First-principles data

Formula  Space group  System  Method  Remark  (+1/0) charge transition level above the VBM at -1.5% hydrostatic volume change [eV]  (+1/0) charge transition level above the VBM at +1.5% hydrostatic volume change [eV]  (+1/0) charge transition level above the VBM at -2% biaxial strain in the (001) plane [eV]  CTL (+1/0) from the valence band edge at -1% strain, [100] uniaxial loading, most favourable orientation [eV]  CTL (+1/0) from the valence band edge at +1% strain, [100] uniaxial loading, most favourable orientation [eV]
hexagonal La2O3  P-3m1  Al on La's site next to interstitial O, in its lowest form at each charge  HSE06 hybrid DFT  the pair may not be bound; the supercell may bias an open shell's anisotropy; not checked against measurements  1.007  1.147  1.017  1.042  1.061